Simulation summary

Within DFT-r2SCAN, Eu2IrGa (space group Amm2) is found to have a B<sub>0</sub> of 49 GPa.
ZnLaSb<sub>2</sub> (space group P4/nmm) was studied in DFT-r2SCAN, where its B<sub>0</sub> equals 55 GPa.
Within DFT-r2SCAN, Eu<sub>2</sub>H<sub>3</sub>Br (space group P-3m1) is found to have a B<sub>0</sub> of 42 GPa.
Within DFT-r2SCAN, LaCuGe (space group P63/mmc) is found to have a B<sub>0</sub> of 83 GPa.